Crystal  Symmetry  System  Theory  GGA-RPBE energy gap [eV]
Mg3Ti4Nb2N9  I41/a  compare: mixture  RPBE  0.00